DFT (r2SCAN) gives an O atom (neighbours Ga at 1.83 Å (which has 3 O), Ga at 1.90 Å (4 O), Zn at 2.14 Å (5 O); 2.95 Å from the defect) at an O vacancy (charge +1; the missing O was bonded to 2 Ga and 1 Zn; nearest metals Ga at 1.9 Å, Zn at 1.9 Å, Ga at 2.5 Å, Zn at 3.0 Å and Ga at 3.4 Å) in amorphous Ga-Zn mixed oxide with a molar Ga-to-Zn ratio of 1:1 (remark: a learned potential made the glass; this form is never the stable one in HSE06) a spin-up minus spin-down s-electron count in the atomic PAW sphere of 0.004 electrons and a p-orbital spin population in the atom's PAW sphere of 0.070 electrons.
LAK on r2SCAN geometries predicts that an In atom (neighbours O at 2.03, 2.05, 2.14, 2.16 and 2.62 Å; nearest metal Zn at 3.12 Å; 4.28 Å from the defect) at an O vacancy (charge +1; the missing O was bonded to 2 Ga and 1 Zn; nearest metals Ga at 1.9 Å, Zn at 2.6 Å, Ga at 2.9 Å, Zn at 3.1 Å and Zn at 3.2 Å) in amorphous In-Ga-Zn oxide (In:Ga:Zn = 1:1:2) (remark: a learned potential made the glass; this form is never the stable one in HSE06) has a spin-up minus spin-down s-electron count in the atomic PAW sphere of 0.002 electrons, a p-orbital spin population in the atom's PAW sphere of 0.001 electrons and a local d spin magnetization in the PAW sphere of 0.000 electrons.